Simulation summary

Within DD-RSH-CAM with spin-orbit coupling, the potassium cadmium oxide K₂CdO₂ [Pbcn, no. 60] is found to have a computed DD-RSH-CAM direct–fundamental gap difference Eg,dir − Eg of 0.08 eV.
Cd₄SeS₃ [Pmn2₁, no. 31] was studied in r2SCAN+rVV10, without spin-orbit coupling, averaged at 300 K, over all directions, where its average hole effective mass equals 1.18 m_e.